| crystal | system | method | remark | elastic constant C44 [GPa] | elastic constant C55 [GPa] | elastic constant C66 [GPa] |
|---|---|---|---|---|---|---|
| polar orthorhombic (Pca21) HfO<sub>2</sub> with Gd on 12.5% of the cation sites and compensating vacancies on 3.12% of the O sites | (111) film, +2% biaxial strain, Hf<sub>28</sub>Gd<sub>4</sub>O<sub>62</sub> SQS cell, single domain, axis 1 = long axis, axis 3 ∥ P (fluorite reference) | DFT-PBEsol | not checked against measurements | 55 | 44 | 72 |
| polar Pca2₁ phase of ZrO<sub>2</sub> with 3.12 cat.% Sc and Cl on 1.56% of anion sites | 0 GPa, Zr<sub>31</sub>ScO<sub>63</sub>Cl quasirandom supercell, single configuration, single domain, 1-axis on the long axis, 3-axis on the polarization vector as defined from cubic fluorite | r2SCAN+rVV10 | not checked against measurements | 84 | 87 | 122 |
| polar orthorhombic (Pca21) ZrO<sub>2</sub> with Y on 6.25% of the cation sites and compensating vacancies on 1.56% of the O sites | (111) film, -1% biaxial strain, Zr<sub>30</sub>Y<sub>2</sub>O<sub>63</sub> SQS cell, single domain, axis 1 = long axis, axis 3 ∥ P (fluorite reference) | DFT-PBEsol | not checked against measurements | 77 | 77 | 111 |
| polar orthorhombic (Pca21) Hf<sub>0.5</sub>Zr<sub>0.5</sub>O<sub>2</sub> with Y on 12.5% of the cation sites and compensating vacancies on 3.12% of the O sites | (001) film, +2% biaxial strain, Hf<sub>14</sub>Zr<sub>14</sub>Y<sub>4</sub>O<sub>62</sub> SQS cell, single domain, axis 1 = long axis, axis 3 ∥ P (fluorite reference) | DFT (LDA) | not checked against measurements | 73 | 59 | 91 |
| polar orthorhombic (Pca21) Hf0.25Zr0.75O2 with uncompensated vacancies on 1.56% of the O sites | stress-free, one quasi-random Zr24Hf8O63 cell, single domain, axis 1 the long one and 3 along the polarization as counted from fluorite | r2SCAN+rVV10 | not checked against measurements | 90 | 93 | 131 |
| polar orthorhombic (Pca21) HfO<sub>2</sub> with Mg on 6.25% of the cation sites and compensating vacancies on 3.12% of the O sites | (111) film, +2% biaxial strain, Hf<sub>30</sub>Mg<sub>2</sub>O<sub>62</sub> SQS cell, single domain, axis 1 = long axis, axis 3 ∥ P (fluorite reference) | DFT (LDA) | not checked against measurements | 72 | 69 | 97 |
| polar orthorhombic (Pca21) Hf<sub>0.5</sub>Zr<sub>0.5</sub>O<sub>2</sub> with La on 12.5% of the cation sites and compensating vacancies on 3.12% of the O sites | (001) film, +2% biaxial strain, Hf<sub>14</sub>Zr<sub>14</sub>La<sub>4</sub>O<sub>62</sub> SQS cell, single domain, axis 1 = long axis, axis 3 ∥ P (fluorite reference) | r2SCAN+rVV10 | not checked against measurements; the polar phase is strongly distorted | 68 | 43 | 63 |
| polar orthorhombic (Pca21) Hf0.5Zr0.5O2 with Gd on 6.25% of the cation sites, Sc on 6.25% of the cation sites and compensating vacancies on 3.12% of the O sites | stress-free, one quasi-random Hf14Zr14Gd2Sc2O62 cell, single domain, axis 1 the long one and 3 along the polarization as counted from fluorite | DFT (LDA) | not checked against measurements; the polar phase is strongly distorted | 63 | 58 | 87 |
| polar orthorhombic (Pca21) HfO<sub>2</sub> with Lu on 6.25% of the cation sites and compensating vacancies on 1.56% of the O sites | 0 GPa, Hf<sub>30</sub>Lu<sub>2</sub>O<sub>63</sub> quasirandom supercell, single configuration, single domain, 1-axis on the long axis, 3-axis on the polarization vector as defined from cubic fluorite | DFT (r2SCAN) | not checked against measurements | 90 | 83 | 122 |
| Sn-substituted Pca2₁ ZrO<sub>2</sub>, 3.12% of cation sites | 0 GPa, Zr<sub>31</sub>SnO<sub>64</sub> quasirandom supercell, single configuration, single domain, 1-axis on the long axis, 3-axis on the polarization vector as defined from cubic fluorite | r2SCAN+rVV10 | not checked against measurements | 88 | 86 | 125 |
| polar orthorhombic (Pca21) Hf<sub>0.5</sub>Zr<sub>0.5</sub>O<sub>2</sub> with Mg on 6.25% of the cation sites and compensating vacancies on 3.12% of the O sites | 0 GPa, Hf<sub>15</sub>Zr<sub>15</sub>Mg<sub>2</sub>O<sub>62</sub> quasirandom supercell, single configuration, single domain, 1-axis on the long axis, 3-axis on the polarization vector as defined from cubic fluorite | DFT-PBEsol | not checked against measurements | 71 | 74 | 99 |
| Pca2₁ HfO<sub>2</sub> with Lu on 12.5% and Ta on 12.5% of the cation sites | 0 GPa, Hf<sub>24</sub>Lu<sub>4</sub>Ta<sub>4</sub>O<sub>64</sub> quasirandom supercell, single configuration, single domain, 1-axis on the long axis, 3-axis on the polarization vector as defined from cubic fluorite | hybrid DFT (HSE06) | not checked against measurements | 95 | 84 | 128 |